First-principles data

Compound	Space group	Case	Method	Remark	Formation energy [eV]
Ta5Ni4P4	P-1	neutral P vacancy, 26-atom cell, from the pure elements	PBEsol	-	4.00
BaCa3Al8	Cm	neutral Al vacancy (site 1 of 6), 36-atom cell, from the pure elements	PBEsol	-	1.07
hexagonal Sc-Au-Ga compound ScAuGa	P-6m2	neutral missing Sc atom (v_{Sc}) (site 1 of 2), vs. pure elements, 36 atoms/cell	r²SCAN+SOC	doubtful: it includes the strain energy of another functional's geometry	2.73
trigonal strontium yttrium sulfide (Sr2YS3)	P-3m1	neutral missing S atom (v_{S}) (next to 6 Sr), vs. pure elements, 24 atoms/cell	r²SCAN+SOC	doubtful: it includes the strain energy of another functional's geometry	5.27
monoclinic niobium molybdenum chromium nitride (Nb2MoCrN4)	C2/m	neutral N interstitial (N_{i}), vs. pure elements, 32 atoms/cell	PET-OMat-S (machine-learned potential)	-	2.48
orthorhombic Ag-Cu-Al compound Ag6Cu5Al	Amm2	neutral missing Cu atom (v_{Cu}) (next to 4 Ag, 2 Al and 6 Cu), vs. pure elements, 36 atoms/cell	BEEF-vdW	doubtful: it includes the strain energy of another functional's geometry	0.65
orthorhombic BaYAgS2Se	Cmcm	neutral missing Ba atom (v_{Ba}), vs. pure elements, 36 atoms/cell	r²SCAN+rVV10	-	6.88
ScFe12	Immm	neutral Fe vacancy (site 1 of 3), 26-atom cell, Fe-rich	PET-OMat-S (machine-learned potential)	-	1.62